Crystal & System & Theory & Remark & log10 γ (reaction probability per gas-phase collision with the surface, no blocking by the layer, 300 °C) \\
\hline
reaction Ru(cod)(CO)3* → Ru(cyclo[CCH2CH2CHCHCH2CH2CH])(CO)3* + H* on Ru(0001) precovered with 10.1 H per nm² & 1.59 nm² cell, cod: 1,5-cyclooctadiene & harmonic transition-state theory on rev-vdW-DF2 & this method missed its lab check on clean surfaces' barriers; the barrier may be far too high, as the path may not begin at the reactant's lowest pose; the search may have missed a lower arrangement of the layer; only an estimate, as no saddle converged; may be too fast, as any rise to the separated fragments isn't counted & 0.0 \\
*N$_{2}$O → *N$_{2}$ + *O on Mo(110) predosed with chlorine to 8.9 atoms nm⁻² & A = 1.12 nm² & harmonic transition-state theory on rev-vdW-DF2 & this method missed its lab check on clean surfaces' barriers; the barrier may be far too high, as the path may not begin at the reactant's lowest pose; the layer rearranges into a higher form than its reference, and a lower one may exist & 0.0 \\